{"formula": "Ga2 Ge1 N4 Zn1", "sg": "Pc", "xc": "r2SCAN", "κL along a at 300 K (BTE, r2SCAN) [W m⁻¹ K⁻¹]": 88.29, "b-axis lattice thermal conductivity at 300 K from the Boltzmann transport equation with r2SCAN [W m⁻¹ K⁻¹]": 86.85, "lattice thermal conductivity along [001] at 300 K obtained by solving the BTE with r2SCAN force constants [W m⁻¹ K⁻¹]": 97.28, "phonon mean free path at 50% cumulative lattice thermal conductivity at 300 K (BTE, r2SCAN) [nm]": 582.3, "direction-averaged phonon thermal conductivity of the isotopically pure crystal at 300 K from the Boltzmann transport equation with r2SCAN [W m⁻¹ K⁻¹]": 98.85, "r2SCAN BTE 4ph share of heat-carrying phonon scattering at T = 300 K [%]": 3.6}